Calculated properties

According to r2SCAN+rVV10//rev-vdW-DF2, the reaction Pt(cod)* → Pt* + cod* on Pt(111) (cod: 1,5-cyclooctadiene) (remark: this method puts whole depositions too far uphill) has a reaction energy (each species adsorbed separately) of 0.93 eV. At the rev-vdW-DF2 level, an ordered monolayer of the phosphonic acid C12H24F3O3P (R-PO(OH)2 → RPO3H* + ½ H2, R = 12,12,12-trifluorododecyl) on adsorbate-free Au(111) surface (3.92 molecules per nm², 2 per cell) (remark: this kind of calculation missed its lab check; without the herringbone reconstruction) shows a monolayer thickness (from the uncoated surface's top atom to the molecules', not counting H) of 15.3 Å. According to r2SCAN, Ge-doped ZnO (P63mc, 2.78% of Zn sites substituted, 1.2×10²¹ cm⁻³) (periodic array of neutral dopants, at the undoped r2SCAN lattice, site symmetry 3m, no spin-orbit coupling) (remark: not checked against measurements; another form is close in energy, and other methods may prefer it) has a dopant scattering potential for electrons (rms matrix element times cell volume, between states 0.60 Å⁻¹ apart and 1.05 eV from the band edge) of 110 eV Å³. According to harmonic transition-state theory on rev-vdW-DF2, the loss of one F atom from adsorbed MoF5 to the Mo(110) surface, leaving MoF4* and F*, at a NH precoverage of 10.7 per nm² (1.12 nm² cell) (remark: this method missed its lab check on clean surfaces' barriers; the barrier may be too high, as the path starts above the reactants' lowest state; the saddle has no imaginary mode on a rigid slab; the layer rearranges into a higher form than its reference, and a lower one may exist; may be too fast, as any rise to the separated fragments isn't counted) has a log10 of the reaction probability per collision from the gas (300 °C, if the layer doesn't block it) of 0.0. At the G0W0@ωB97X-D3(BJ)//ωB97X-D3(BJ) level, gaseous Nb(SiH3)Cl4 (name: tetrachloro(silyl)niobium) (remark: not checked against measurements) shows a binding energy of occupied level 13 (counted from the highest, with levels of like energy grouped) of 24.9 eV and a binding energy of occupied level 14 (counted from the highest, with levels of like energy grouped) of 25.4 eV. According to PBEsol ΔSCF on r2SCAN geometries, cadmium at the gallium position complexed with a gallium-site vacancy (CdGa–VGa) in cubic gallium(III) phosphide (charge -2, atom: Cd with 4 P at 2.50 to 2.76 Å, part of the defect) (remark: such values missed their lab check, which had only other elements; one k-point can split like atoms by about 0.3 eV) has a core-level Cd 3d binding-energy shift (relative to Cd on Ga's site at charge -1) of 0.04 eV. According to PBEsol on HSE06 geometries, boron at the carbon position complexed with germanium at the silicon position (BC–GeSi) in 4H-silicon carbide (4H polytype, charge +1, spin 1, on the hexagonal site of Si and the quasi-cubic site of C, about C1 symmetry, nucleus: Si with 3 C at 1.87 to 1.89 Å and 1 B at 1.99 Å, 1.99 Å from the atom with the most spin) (remark: the ground state is unsure; the isotropic part lacks core polarization) has an isotropic ²⁹Si hyperfine coupling a of -2.41 MHz and an axial ²⁹Si hyperfine coupling b (A∥ = a + 2b) of -6.62 MHz. At the r2SCAN level, the polar Pca2₁ phase of ZrO2 with 3.12 cat.% Mg and 6.25 cat.% Nb (stress-free, one quasi-random Zr29Nb2MgO64 cell, uniform polarization reversal with the polar and spacer layers swapping roles) (remark: not checked against measurements) shows an energy of the reversed state relative to the start, with the dopants left in place of -2.1 meV per formula unit and a spontaneous polarization (half the charge switched along c) of 51.0 μC/cm². At the PBEsol on HSE06 geometries level, tantalum at the zirconium position (TaZr) in m-zirconium dioxide (charge 0, spin 1/2, about C1 symmetry, nucleus: O with 1 Ta at 2.01 Å and 2 Zr at 2.10 to 2.16 Å, 2.01 Å from the atom with the most spin) shows an isotropic ¹⁷O hyperfine coupling a of 3.52 MHz, an axial ¹⁷O hyperfine coupling b (A∥ = a + 2b) of -1.94 MHz, a quadrupole coupling eQVzz/h of ¹⁷O of -1.37 MHz and a net spin on the atom (in its Voronoi cell) of 0.023 electrons. According to r2SCAN on HSE06 geometries, yttrium at the zirconium position (YZr) in zircon (ZrSiO4) (charge 0, spin 1/2, about C1 symmetry, nucleus: Zr with 8 O at 2.06 to 2.31 Å, 2.13 Å from the atom with the most spin) (remark: the defect's images may have set the spin's place; the isotropic part is numerically unsure by about 3 MHz; the isotropic part lacks core polarization; in a test radical the isotropic part was over 25% off the all-electron value) has an isotropic ⁹¹Zr hyperfine coupling a of 8.90 MHz. At the rev-vdW-DF2 on r2SCAN+rVV10 geometries level, one Kr atom in amorphous InGaZnO4 (at one cell's bottleneck, centred 0.84 Å from the nearest atom of the undisturbed glass, closest contact Kr to Zn 2.53 Å) (remark: not checked against measurements; a learned potential made the glass; bonds of the glass change; the gas only turns or shifts at the saddle; one of the path's saddles is unconfirmed, so the barrier may be too low; a lower path may be missing) shows a barrier to permeation (highest point of the easiest path through the glass, relative to the free gas) of 5.22 eV and a barrier to diffusion (highest point of the easiest path through the glass, relative to the lowest site) of 2.76 eV. According to binary-encounter-Bethe (BEB) theory on G0W0 levels//ωB97X-D3(BJ), gaseous Nb(NtBu)F2 (name: (tert-butylimido)difluoroniobium) (remark: not checked against measurements) has an electron-impact ionization rate coefficient (Maxwellian electrons, kT = 2 eV) of 4.9e-16 m³/s, an electron-impact ionization rate coefficient (Maxwellian electrons, kT = 3 eV) of 3.8e-15 m³/s, an electron-impact ionization rate coefficient (Maxwellian electrons, kT = 5 eV) of 2.5e-14 m³/s and an electron-impact ionization rate coefficient (Maxwellian electrons, kT = 10 eV) of 1.3e-13 m³/s.